Computed values

alpha-Al2O3 in R-3c, interstitial Pt, net spin 0 μB at charge +2 and 1 μB at charge +1
functional: DFT (r2SCAN)
generalised configuration coordinate offset ΔQ between the +2 and +1 charge states: 5.53 amu^½ Å
largest atomic displacement between the +2 and +1 charge states: 0.34 Å